Calculated properties

Task: estimate the r2SCAN result for InCu₄Tb (space group F4̄3m).
Answer: density of states within about 0.4 eV of the Fermi energy 0.298 states/eV per atom, DOS spin polarization near EF -44.47 % and maximum atom-resolved spin moment 5.848 μ_B

Task: estimate the OFR2 result for W₅MoNb₂ (space group Immm).
Answer: density of states within about 0.4 eV of the Fermi energy 0.430 states/eV per atom and E_mix (ref. NbMo₃ and NbW₃, both Immm) 8.977 meV per atom

Task: estimate the LDA result for a neutral Cu vacancy in Mg2ScCu (space group P4mm) (32-atom cell).
Answer: density of states within about 0.4 eV of the Fermi energy 0.767 states/eV per atom

Q: What does HSE06 give for the point defect W_Pt⁰ in PtCoW (space group Imm2) (supercell of 27 atoms)?
A: The density of states within about 0.4 eV of the Fermi energy is 0.518 states/eV per atom.

Q: What does HSE06 give for Bi substituting for Cu in SrCu2O3 (space group Cmmm) (1 in 12)?
A: The density of states within about 0.4 eV of the Fermi energy is 0.226 states/eV per atom.

Task: estimate the r²SCAN+rVV10 result for Pt₄MgCa₂Si₃ (space group P4̄m2).
Answer: density of states within about 0.4 eV of the Fermi energy 0.486 states/eV per atom

Task: estimate the r²SCAN+rVV10 result for Fe₄Ca₄P₄CN₃ (space group I4mm).
Answer: density of states within about 0.4 eV of the Fermi energy 0.398 states/eV per atom and E_mix (ref. CaFePN and CaFePC, both P4/nmm) 8.568 meV per atom

Q: What does PBEsol give for the point defect Oᵢ⁰ in NiCo₆Ir (space group P6̄m2) (supercell of 24 atoms)?
A: The density of states within about 0.4 eV of the Fermi energy is 1.085 states/eV per atom, the DOS spin polarization near EF is -19.75 %, the total spin moment per cell is 30.44 μ_B and the maximum atom-resolved spin moment is 1.658 μ_B.

Q: What does r2SCAN give for Ga substituting for Co (next to 9 Co and 3 Pd) in MnFe2Co4Pd2 (space group P3m1) (25% Ga)?
A: The density of states within about 0.4 eV of the Fermi energy is 0.716 states/eV per atom, the DOS spin polarization near EF is -45.38 %, the total spin moment per cell is 14.72 μ_B and the maximum atom-resolved spin moment is 3.237 μ_B.

Q: What does WC give for NbMoSi (space group Pnma)?
A: The density of states within about 0.4 eV of the Fermi energy is 0.686 states/eV per atom.

Task: estimate the r²SCAN+SOC result for InAl₃Zr₈ (space group Imm2).
Answer: density of states within about 0.4 eV of the Fermi energy 0.874 states/eV per atom

Q: What does PBEsol give for the point defect Pt_Pd (site 1 of 3) in NiPd₃ (space group C2/m) (1 of 24 replaced)?
A: The density of states within about 0.4 eV of the Fermi energy is 1.546 states/eV per atom, the DOS spin polarization near EF is -39.55 %, the total spin moment per cell is 13.29 μ_B and the maximum atom-resolved spin moment is 0.853 μ_B.